Relaxed structures from a DFT study of interstitial H near the interface of monoclinic ZrO2(001) on amorphous SiO2

They can include metastable forms and reference structures, such as a clean host or a free molecule. Learned potentials proposed many of the starting structures, and made any amorphous part.

A periodic cell (HO178Si39Zr50, charge -1), relaxed in r2SCAN:
268
Lattice="11.5549 0 0 0.1303 11.6515 0 0 0 26.6745" pbc="T T T"
O 0.553 4.116 0.045
O 10.604 1.845 0.096
O 2.899 8.705 0.081
O 8.023 8.904 0.095
O 3.486 11.412 0.053
O 1.181 6.8 0.194
O 6.23 4.194 0.299
O 2.798 2.293 0.485
O 9.75 5.349 0.527
O 0.598 9.385 0.488
O 7.508 0.265 0.609
Zr 5.735 11.484 0.683
O 5.477 7.07 0.768
Zr 3.548 6.822 0.996
Zr 10.087 9.077 0.984
Zr 0.806 2.248 1.239
Zr 7.843 4.517 1.236
Zr 9.198 0.782 1.398
Zr 4.787 3.212 1.389
Zr 2.44 10.179 1.547
Zr 0.15 5.628 1.591
Zr 6.878 8.033 1.667
O 1.217 0.317 1.777
O 8.397 2.706 1.808
O 3.672 4.917 1.759
O 5.937 9.804 1.892
O 10.753 7.421 2.019
O 5.517 1.455 2.357
O 10.211 10.774 2.404
O 7.811 6.208 2.462
O 0.925 3.808 2.553
O 3.325 8.44 2.575
O 8.7 8.722 2.726
O 10.914 1.75 2.753
O 6.359 4.033 2.834
O 1.752 6.32 2.806
O 3.92 11.052 2.763
O 3.56 2.863 3.225
O 10.416 5.158 3.232
O 8.196 0.555 3.282
O 1.261 9.814 3.267
O 5.935 7.636 3.5
Zr 0.227 0.005 3.685
Zr 7.219 2.313 3.719
Zr 2.661 4.647 3.734
Zr 9.587 7.031 3.741
Zr 4.896 9.43 3.771
Zr 4.016 1.062 4.034
Zr 1.803 8.005 4.149
Zr 8.749 10.386 4.11
Zr 10.956 3.384 4.176
Zr 6.384 5.731 4.188
O 1.967 0.774 4.426
O 8.944 3.047 4.529
O 4.378 5.406 4.501
O 6.727 10.099 4.48
O 11.34 7.594 4.593
O 5.908 1.334 5.04
O 1.322 3.669 5.12
O 8.29 5.983 5.129
O 10.636 10.646 5.06
O 3.684 8.322 5.179
O 11.264 1.482 5.367
O 6.682 3.81 5.419
O 2.108 6.126 5.438
O 9.052 8.454 5.398
O 4.433 10.816 5.365
O 3.625 2.086 5.911
O 1.383 9.065 5.929
O 8.353 11.414 5.935
O 10.586 4.439 5.973
O 6.012 6.654 6.07
Zr 1.617 1.74 6.337
Zr 6.343 11.046 6.344
Zr 8.56 4.084 6.403
Zr 3.972 6.406 6.431
Zr 10.954 8.685 6.394
Zr 9.985 0.421 6.744
Zr 5.363 2.77 6.745
Zr 0.789 5.102 6.823
Zr 7.77 7.403 6.823
Zr 3.146 9.733 6.785
O 6.791 9.196 7.129
O 2.183 11.54 7.078
O 9.077 2.269 7.179
O 4.44 4.584 7.194
O 11.444 6.919 7.279
O 6.254 1.069 7.67
O 1.665 3.382 7.741
O 10.97 10.367 7.673
O 8.642 5.704 7.793
O 4.036 8.023 7.804
O 0.119 1.285 7.996
O 4.842 10.6 7.973
O 7.089 3.644 8.055
O 2.482 5.95 8.09
O 9.447 8.248 8.075
O 8.883 0.083 8.539
O 2.014 9.367 8.537
O 4.294 2.452 8.563
O 11.231 4.738 8.65
O 6.707 7.078 8.722
Zr 7.983 1.893 8.983
Zr 3.364 4.243 9.046
Zr 5.725 8.886 9.011
Zr 1.106 11.201 8.955
Zr 10.325 6.575 9.137
Zr 4.754 0.626 9.348
Zr 0.173 2.918 9.421
Zr 9.453 9.925 9.407
Zr 7.156 5.248 9.494
Zr 2.521 7.621 9.518
O 2.734 0.251 9.713
O 7.462 9.593 9.759
O 9.737 2.42 9.947
O 5.151 4.899 9.956
O 0.543 7.149 9.986
O 6.65 0.868 10.256
O 2.039 3.206 10.346
O 11.343 10.213 10.252
O 9.024 5.437 10.425
O 4.457 7.808 10.451
O 0.473 1 10.621
O 7.441 3.315 10.633
O 5.189 10.323 10.573
O 2.878 5.639 10.709
O 9.783 7.987 10.794
O 4.378 1.627 11.14
O 2.121 8.927 11.15
O 9.031 11.064 11.168
O 11.343 3.929 11.292
Zr 2.356 1.199 11.604
Zr 9.284 3.663 11.644
O 6.757 6.185 11.603
Zr 4.76 5.919 11.749
Zr 7.089 10.587 11.685
Zr 0.116 8.375 11.779
Zr 10.653 0.055 11.923
Zr 6.257 2.161 11.969
Zr 3.902 9.515 11.968
Zr 1.563 4.633 12.091
O 3.038 11.203 12.391
Zr 8.481 7.135 12.459
O 7.614 8.856 12.46
O 1.474 6.953 12.618
O 5.057 3.86 12.656
O 6.996 0.597 12.849
O 11.055 9.97 12.761
O 9.697 1.698 12.905
O 2.557 2.911 12.905
O 9.46 5.066 13.1
O 4.02 7.739 13.079
O 0.708 0.654 13.239
O 7.761 3.132 13.23
O 5.436 10.444 13.203
O 10.589 7.202 13.288
O 3.275 5.434 13.368
Si 4.008 3.065 13.632
O 4.738 1.555 13.708
O 0.464 4.858 13.707
Si 2.711 6.933 13.652
Si 10.681 5.694 13.987
Si 8.855 2.366 14.192
O 1.578 9.879 14.318
Si 5.226 11.65 14.274
O 8.172 7.009 14.469
Si 0.839 11.362 14.535
H 9.855 3.224 14.819
O 3.826 3.507 15.137
O 2.268 7.457 15.129
O 3.959 11.121 15.121
O 10.883 11.121 15.133
O 6.167 0.174 15.463
O 8.19 1.687 15.515
O 10.511 5.51 15.595
Si 1.606 8.864 15.6
O 9.048 9.208 15.67
O 1.531 0.359 15.796
Si 8.322 7.754 15.871
O 11.62 8.758 16.073
Si 10.439 9.889 16.098
Si 6.839 1.337 16.336
Si 2.948 11.175 16.346
O 5.899 2.668 16.532
O 6.856 7.932 16.513
Si 4.528 3.543 16.573
O 2.494 9.646 16.724
O 4.732 5.116 16.89
Si 10.361 5.941 17.138
O 9.131 6.984 17.085
O 3.443 0.275 17.626
O 3.427 2.945 17.591
O 0.18 6.638 17.639
O 10.315 10.481 17.587
O 4.625 7.702 17.705
O 7.118 0.744 17.822
Si 6.118 8.347 17.866
Si 4.215 6.157 18.019
O 6.294 9.938 18.004
O 10.125 4.753 18.269
O 2.635 6.054 18.259
Si 3.05 1.628 18.429
O 1.475 1.575 18.766
Si 7.018 11.133 18.823
Si 1.203 6.457 18.865
Si 10.095 10.703 19.156
O 6.691 7.719 19.265
O 5 5.691 19.355
O 8.488 10.754 19.437
O 10.724 0.411 19.595
O 3.972 1.695 19.74
Si 10.801 4.434 19.74
O 1.322 7.832 19.691
O 0.621 5.292 19.83
Si 0.348 1.464 19.926
O 11.163 2.889 20.007
O 10.81 9.497 19.984
O 5.962 11.432 20.015
Si 6.181 6.459 20.135
O 7.422 5.47 20.381
O 1.791 10.255 20.516
Si 0.707 9.035 20.55
Si 4.811 0.78 20.763
O 9.839 4.848 20.98
O 1.142 1.023 21.297
O 3.652 0.013 21.641
O 5.814 1.754 21.564
Si 8.372 5.014 21.605
O 5.53 6.866 21.574
Si 2.177 11.355 21.661
O 5.267 4.249 22.069
O 0.541 8.584 22.103
O 7.78 3.594 22.189
Si 6.267 3.026 22.426
Si 5.089 5.75 22.663
O 8.349 6.189 22.749
O 1.711 10.704 23.094
O 3.592 5.877 23.195
Si 0.748 9.419 23.473
O 6.088 2.5 23.955
O 6.061 5.89 23.951
O 10.869 9.895 24.024
Si 7.472 6.642 24.056
O 7.225 8.218 24.297
O 10.218 0.698 24.389
O 1.724 4.708 24.407
O 11.35 2.992 24.468
O 8.37 10.488 24.545
O 3.558 1.45 24.629
Si 3.235 5.199 24.634
O 1.348 8.472 24.637
O 10.803 5.516 24.804
Si 9.896 10.857 24.861
Si 4.832 2.449 24.954
O 4.167 3.913 24.993
Si 0.344 4.376 25.114
Si 11.2 1.61 25.253
Si 7.367 9.475 25.337
O 8.237 6.065 25.368
O 1.144 1.043 25.683
O 3.46 6.236 25.796
Si 9.788 6.251 25.828
O 6.028 10.256 25.758
Si 2.773 1.088 26.009
O 10.232 7.765 26.049
Si 1.397 8.285 26.24
O 5.267 1.85 26.41
O 10.054 10.852 26.477

A periodic cell (HO178Si39Zr50, charge -1), relaxed in r2SCAN:
268
Lattice="11.5549 0 0 0.1303 11.6515 0 0 0 26.6745" pbc="T T T"
O 0.555 4.081 0.038
O 3.495 11.379 0.048
O 10.613 1.808 0.087
O 2.912 8.67 0.077
O 8.037 8.886 0.106
O 1.191 6.766 0.186
O 6.233 4.163 0.288
O 2.807 2.258 0.476
O 9.76 5.315 0.532
O 0.61 9.35 0.474
O 7.516 0.24 0.598
Zr 5.743 11.458 0.688
O 5.496 7.047 0.754
Zr 3.571 6.79 0.985
Zr 10.103 9.043 0.983
Zr 0.815 2.212 1.229
Zr 7.848 4.487 1.225
Zr 9.206 0.748 1.388
Zr 4.793 3.18 1.378
Zr 2.448 10.143 1.541
Zr 0.163 5.594 1.585
Zr 6.894 8.003 1.67
O 1.226 0.28 1.769
O 8.405 2.674 1.801
O 3.683 4.888 1.752
O 5.96 9.778 1.902
O 10.772 7.39 2.024
O 5.527 1.423 2.35
O 10.219 10.741 2.397
O 0.937 3.773 2.541
O 7.82 6.174 2.456
O 3.337 8.404 2.576
O 10.925 1.714 2.746
O 8.716 8.682 2.736
O 6.367 4.001 2.821
O 1.759 6.283 2.81
O 3.931 11.015 2.754
O 3.57 2.828 3.215
O 10.427 5.121 3.225
O 8.197 0.514 3.269
O 1.264 9.771 3.254
O 5.938 7.598 3.492
Zr 7.228 2.28 3.706
Zr 2.676 4.613 3.73
Zr 9.605 6.992 3.745
Zr 0.366 11.619 3.677
Zr 4.904 9.393 3.768
Zr 4.023 1.025 4.024
Zr 1.814 7.968 4.148
Zr 8.764 10.354 4.106
Zr 10.975 3.349 4.164
Zr 6.397 5.697 4.18
O 1.977 0.728 4.42
O 8.96 3.001 4.523
O 4.391 5.38 4.495
O 6.745 10.033 4.496
O 11.357 7.536 4.613
O 5.92 1.294 5.033
O 1.336 3.633 5.103
O 8.3 5.948 5.119
O 10.644 10.614 5.052
O 3.695 8.281 5.191
O 11.276 1.445 5.361
O 6.693 3.772 5.396
O 2.126 6.092 5.447
O 9.078 8.416 5.419
O 4.446 10.773 5.359
O 3.633 2.043 5.888
O 1.391 9.044 5.911
O 8.361 11.394 5.92
O 10.602 4.414 5.959
O 6.028 6.635 6.067
Zr 1.628 1.699 6.331
Zr 6.358 11.002 6.333
Zr 8.575 4.04 6.38
Zr 3.99 6.37 6.437
Zr 10.978 8.639 6.41
Zr 9.995 0.385 6.736
Zr 5.37 2.726 6.723
Zr 0.807 5.064 6.816
Zr 7.784 7.375 6.828
Zr 3.154 9.677 6.796
O 2.209 11.496 7.087
O 9.102 2.229 7.183
O 4.436 4.532 7.153
O 6.849 9.19 7.182
O 11.496 6.901 7.329
O 6.261 1.018 7.676
O 1.66 3.344 7.709
O 10.972 10.332 7.663
O 8.655 5.673 7.768
O 4.064 7.976 7.841
O 0.132 1.233 7.986
O 7.112 3.591 8.006
O 4.853 10.543 7.955
O 2.503 5.909 8.11
O 9.473 8.205 8.123
O 8.859 0.029 8.536
O 4.275 2.388 8.515
O 1.988 9.274 8.518
O 11.239 4.704 8.631
O 6.726 7.059 8.714
Zr 1.104 11.136 8.94
Zr 7.983 1.858 8.977
Zr 3.405 4.211 9.042
Zr 5.745 8.855 9.032
Zr 10.367 6.532 9.174
Zr 4.762 0.565 9.307
Zr 0.145 2.892 9.398
Zr 7.225 5.207 9.432
Zr 9.444 9.897 9.42
Zr 2.536 7.557 9.568
O 2.763 0.08 9.738
O 5.22 4.852 9.836
O 9.717 2.386 9.93
O 7.484 9.512 9.861
O 0.585 6.993 10.122
O 11.311 10.206 10.24
O 6.617 0.865 10.309
O 2.022 3.204 10.293
O 9.1 5.333 10.357
O 4.447 7.819 10.542
O 5.246 10.338 10.538
O 0.461 0.959 10.582
O 7.412 3.304 10.586
O 2.961 5.59 10.738
O 9.827 7.909 10.879
O 4.312 1.657 11.038
O 2.051 8.926 11.118
O 9.008 11.074 11.197
O 11.338 3.831 11.305
Zr 2.304 1.269 11.507
O 6.904 6.196 11.51
Zr 9.286 3.629 11.66
Zr 4.903 5.962 11.662
Zr 7.091 10.574 11.718
Zr 6.093 2.259 11.871
Zr 0.181 8.254 11.89
Zr 3.745 9.778 11.902
Zr 10.813 11.624 11.916
Zr 1.567 4.636 12.099
O 4.923 3.945 12.481
Zr 8.508 7.151 12.509
O 7.588 8.882 12.549
O 2.858 11.363 12.5
O 11.023 9.869 12.738
O 1.762 6.889 12.759
O 7.233 0.751 12.947
O 9.637 1.726 12.882
O 2.411 2.771 12.88
O 7.609 3.173 13.122
O 9.442 5.039 13.102
O 5.411 10.848 13.068
O 0.48 0.657 13.331
H 3.002 4.734 13.44
O 10.671 7.125 13.377
O 4.27 6.409 13.498
O 3.636 8.764 13.523
O 4.744 1.786 13.609
Si 3.796 3.349 13.566
Si 8.24 1.798 13.722
O 0.455 4.796 13.697
Si 2.963 7.328 13.794
Si 10.672 5.595 14.027
Si 4.935 0.256 14.25
O 8.196 6.971 14.495
O 1.412 9.961 14.453
Si 0.67 11.42 14.657
O 3.784 11.422 15.065
O 3.814 3.518 15.154
O 10.716 11.103 15.213
O 8.148 1.764 15.349
O 2.254 7.529 15.278
O 6.038 0.361 15.432
O 10.437 5.293 15.608
Si 1.604 8.951 15.718
O 9.057 9.117 15.741
O 1.347 0.443 15.915
Si 8.336 7.669 15.927
Si 10.392 9.868 16.217
Si 6.823 1.466 16.291
O 11.648 8.83 16.307
Si 2.857 11.346 16.362
O 5.948 2.824 16.552
Si 4.544 3.665 16.562
O 6.878 7.844 16.58
O 4.712 5.252 16.831
O 2.547 9.792 16.758
Si 10.363 5.796 17.14
O 9.158 6.867 17.102
O 0.219 6.472 17.543
O 3.41 0.451 17.612
O 3.484 3.102 17.649
O 7.167 0.816 17.739
O 10.167 10.488 17.676
O 4.642 7.809 17.759
Si 6.162 8.39 17.9
O 6.438 9.975 17.948
Si 4.233 6.251 18.013
O 10.13 4.669 18.326
O 2.667 6.148 18.325
Si 3.051 1.786 18.456
O 1.476 1.753 18.797
Si 1.181 6.461 18.831
Si 7.039 11.23 18.775
Si 10.053 10.801 19.234
O 5.059 5.727 19.306
O 6.704 7.793 19.328
O 8.457 10.945 19.538
O 10.763 0.488 19.563
O 1.143 7.885 19.581
O 3.937 1.801 19.796
Si 10.819 4.446 19.807
O 0.631 5.319 19.843
O 5.887 11.51 19.876
Si 0.376 1.523 19.965
Si 6.198 6.493 20.143
O 10.741 9.61 20.104
O 11.176 2.923 20.171
O 7.44 5.507 20.398
Si 0.651 9.06 20.544
O 1.782 10.237 20.5
Si 4.794 0.818 20.735
O 9.854 4.909 21.025
O 1.173 1.006 21.304
O 5.84 1.725 21.563
Si 8.375 5.033 21.625
O 5.514 6.853 21.581
Si 2.194 11.328 21.644
O 3.797 11.644 21.603
O 5.271 4.226 22.055
O 0.559 8.551 22.088
O 7.786 3.598 22.181
Si 6.28 3.011 22.416
Si 5.084 5.723 22.657
O 8.343 6.187 22.785
O 1.737 10.667 23.079
O 3.585 5.84 23.187
Si 0.77 9.384 23.459
O 6.097 2.489 23.948
O 6.048 5.855 23.955
O 10.893 9.861 24.019
Si 7.452 6.614 24.086
O 7.203 8.187 24.327
O 10.228 0.66 24.381
O 1.716 4.69 24.405
O 11.356 2.956 24.459
O 8.386 10.443 24.541
O 3.572 1.412 24.62
Si 3.233 5.167 24.628
O 1.368 8.436 24.626
O 10.786 5.475 24.801
Si 4.84 2.419 24.945
Si 9.913 10.817 24.855
O 4.157 3.877 24.989
Si 0.339 4.344 25.107
Si 11.21 1.574 25.244
Si 7.375 9.452 25.348
O 8.221 6.032 25.398
O 1.154 1.01 25.674
O 3.47 6.203 25.789
Si 9.783 6.214 25.831
O 6.038 10.236 25.764
Si 2.785 1.053 26
O 10.23 7.728 26.049
Si 1.413 8.248 26.229
O 5.275 1.819 26.402
O 10.068 10.816 26.472

A periodic cell (HO178Si39Zr50, charge -1), relaxed in r2SCAN:
268
Lattice="11.5549 0 0 0.1303 11.6515 0 0 0 26.6745" pbc="T T T"
O 0.534 4.142 0.034
O 3.453 11.424 0.045
O 10.574 1.878 0.076
O 2.883 8.725 0.068
O 8 8.957 0.101
O 1.17 6.814 0.188
O 6.165 4.206 0.275
O 2.755 2.306 0.465
O 0.579 9.402 0.468
O 7.485 0.306 0.594
O 9.744 5.359 0.569
Zr 5.71 11.524 0.665
O 5.471 7.076 0.766
Zr 3.538 6.843 0.966
Zr 10.063 9.114 0.971
Zr 0.77 2.282 1.229
Zr 7.781 4.566 1.205
Zr 9.168 0.832 1.384
Zr 4.737 3.235 1.373
Zr 2.412 10.203 1.536
Zr 0.131 5.656 1.592
O 3.619 4.943 1.735
Zr 6.854 8.074 1.664
O 1.181 0.347 1.763
O 8.36 2.762 1.786
O 5.889 9.834 1.864
O 10.732 7.458 2.008
O 5.484 1.488 2.344
O 10.177 10.818 2.382
O 0.896 3.838 2.547
O 7.787 6.242 2.46
O 3.298 8.468 2.561
O 10.88 1.79 2.742
O 8.674 8.765 2.698
O 6.32 4.08 2.813
O 1.721 6.354 2.809
O 3.88 11.088 2.757
O 3.53 2.901 3.219
O 10.407 5.206 3.249
O 8.172 0.612 3.266
O 1.229 9.848 3.253
O 5.922 7.686 3.5
Zr 0.201 0.046 3.67
Zr 7.189 2.365 3.703
Zr 2.628 4.685 3.728
Zr 9.557 7.073 3.721
Zr 4.863 9.471 3.757
Zr 3.986 1.099 4.026
Zr 1.776 8.04 4.137
Zr 8.719 10.431 4.085
Zr 10.923 3.426 4.176
Zr 6.354 5.771 4.181
O 1.934 0.824 4.411
O 6.694 10.168 4.445
O 8.91 3.094 4.529
O 4.344 5.463 4.474
O 11.309 7.638 4.579
O 5.883 1.383 5.03
O 10.605 10.689 5.04
O 1.29 3.714 5.117
O 8.266 6.028 5.141
O 3.653 8.366 5.164
O 9.005 8.506 5.338
O 4.401 10.861 5.349
O 11.234 1.527 5.357
O 6.649 3.862 5.401
O 2.074 6.168 5.433
O 3.598 2.123 5.905
O 1.351 9.11 5.915
O 8.327 11.462 5.919
O 10.555 4.484 5.979
O 5.977 6.684 6.064
Zr 1.587 1.799 6.326
Zr 10.907 8.747 6.349
Zr 6.315 11.104 6.318
Zr 8.522 4.147 6.402
Zr 3.938 6.448 6.419
Zr 9.951 0.481 6.732
Zr 5.337 2.824 6.739
Zr 0.754 5.156 6.825
Zr 7.737 7.459 6.804
Zr 3.108 9.778 6.765
O 6.742 9.241 7.087
O 2.151 11.592 7.055
O 9.065 2.341 7.181
O 4.385 4.619 7.163
O 11.412 6.979 7.269
O 10.941 10.426 7.648
O 6.228 1.114 7.666
O 1.634 3.437 7.738
O 8.626 5.755 7.841
O 4.004 8.072 7.785
O 4.807 10.652 7.946
O 0.094 1.354 7.992
O 7.062 3.706 8.033
O 9.399 8.328 7.95
O 2.451 6 8.08
O 8.862 0.173 8.522
O 1.991 9.427 8.53
O 4.272 2.501 8.558
O 11.201 4.794 8.67
O 6.696 7.15 8.71
Zr 1.086 11.269 8.928
Zr 7.986 1.972 8.97
Zr 3.324 4.298 9.044
Zr 5.686 8.936 8.981
Zr 10.281 6.661 9.093
Zr 4.721 0.657 9.305
Zr 0.153 2.984 9.43
Zr 9.439 9.96 9.352
Zr 7.135 5.323 9.534
Zr 2.483 7.667 9.505
O 2.711 0.302 9.696
O 7.417 9.693 9.718
O 5.118 4.966 9.899
O 9.716 2.515 9.984
O 0.516 7.171 9.963
O 11.324 10.304 10.216
O 6.618 0.926 10.27
O 2.016 3.271 10.346
O 4.44 7.868 10.425
O 9.715 8.155 10.518
O 5.159 10.378 10.549
O 0.464 1.071 10.616
O 7.397 3.396 10.589
O 9.02 5.534 10.597
O 2.847 5.713 10.709
O 4.329 1.686 11.097
O 9.007 11.114 11.133
O 2.109 8.922 11.158
O 11.353 3.981 11.364
O 6.702 6.225 11.531
Zr 2.316 1.281 11.591
Zr 7.096 10.619 11.632
Zr 9.316 3.741 11.729
Zr 4.707 6.025 11.699
Zr 11.563 8.348 11.732
Zr 6.151 2.296 11.813
Zr 10.672 0.031 11.878
Zr 3.844 9.586 11.936
Zr 1.496 4.745 12.182
Zr 8.475 7.181 12.441
O 7.609 8.942 12.43
O 3 11.275 12.377
O 5.018 3.943 12.546
O 1.409 6.932 12.717
O 11.034 9.974 12.741
O 9.622 1.643 12.846
O 10.386 7.181 12.79
O 7.195 0.739 12.927
O 2.572 2.956 12.889
O 7.607 3.151 13.113
O 3.977 7.837 13.063
O 5.458 10.656 13.139
O 0.643 0.635 13.267
O 3.335 5.508 13.367
O 9.786 4.413 13.544
O 4.8 1.675 13.644
Si 4.013 3.178 13.593
Si 8.243 1.769 13.69
Si 2.712 6.981 13.68
O 0.781 4.638 14.008
Si 5.03 0.126 14.263
O 8.112 6.878 14.399
O 1.565 9.869 14.355
Si 10.97 4.006 14.585
Si 0.771 11.327 14.556
H 11.076 2.549 14.689
O 3.915 3.575 15.118
O 3.869 11.306 15.071
O 2.365 7.487 15.183
O 10.838 10.997 15.162
O 8.185 1.719 15.317
O 6.113 0.272 15.449
Si 1.69 8.882 15.655
O 9.19 8.943 15.662
O 1.424 0.343 15.845
Si 8.471 7.485 15.834
O 10.698 4.472 16.111
O 0.196 8.733 16.246
Si 10.481 9.759 16.152
Si 6.887 1.407 16.282
Si 2.913 11.262 16.351
O 5.993 2.757 16.528
Si 4.612 3.627 16.556
O 7.109 7.693 16.682
O 2.617 9.699 16.721
O 9.395 6.587 16.833
O 4.785 5.199 16.875
Si 10.507 5.524 17.29
O 3.418 0.377 17.615
O 3.526 3.029 17.588
O 0.353 6.277 17.629
O 10.223 10.389 17.608
O 7.241 0.773 17.73
O 4.807 7.737 17.79
Si 6.337 8.308 17.934
O 6.566 9.904 17.939
Si 4.372 6.193 18.086
Si 3.1 1.738 18.439
O 2.816 6.097 18.472
O 10.117 4.727 18.672
O 1.533 1.777 18.803
Si 7.134 11.18 18.763
Si 1.296 6.359 18.933
Si 10.149 10.766 19.161
O 5.268 5.656 19.326
O 6.854 7.764 19.391
O 10.853 0.467 19.464
O 8.563 10.918 19.505
O 1.203 7.816 19.608
O 4.024 1.752 19.752
O 5.984 11.471 19.866
Si 0.441 1.491 19.967
O 0.757 5.26 20.008
O 10.845 9.597 20.046
Si 10.914 4.425 20.061
Si 6.356 6.458 20.202
O 11.25 2.87 20.304
O 7.615 5.51 20.51
Si 0.726 9.022 20.539
O 1.894 10.163 20.497
Si 4.882 0.787 20.713
O 1.244 0.929 21.276
O 9.996 4.852 21.331
O 5.91 1.723 21.539
O 5.594 6.83 21.598
Si 2.285 11.272 21.631
O 3.885 11.615 21.584
Si 8.467 5.015 21.791
O 5.301 4.22 22.051
O 0.565 8.559 22.09
O 7.814 3.588 22.292
Si 6.297 3 22.435
Si 5.103 5.713 22.662
O 8.366 6.183 22.93
O 3.59 5.853 23.148
O 1.812 10.638 23.07
Si 0.782 9.407 23.452
O 6.039 2.475 23.95
O 6.024 5.843 23.992
O 10.921 9.948 23.991
Si 7.408 6.627 24.173
O 10.18 0.726 24.369
O 1.662 4.806 24.389
O 7.146 8.203 24.363
O 11.355 3.007 24.452
O 8.388 10.446 24.502
O 3.51 1.442 24.613
Si 3.199 5.224 24.603
O 1.334 8.448 24.628
O 10.708 5.502 24.818
Si 9.902 10.866 24.83
Si 4.774 2.45 24.936
O 4.092 3.908 24.957
Si 0.304 4.406 25.105
Si 11.173 1.628 25.235
Si 7.351 9.503 25.336
O 8.146 6.07 25.521
O 1.103 1.034 25.666
O 6.025 10.319 25.73
O 3.462 6.26 25.761
Si 9.74 6.256 25.87
Si 2.728 1.091 25.998
O 10.184 7.774 26.045
Si 1.383 8.297 26.232
O 5.213 1.865 26.397
O 10.043 10.871 26.447
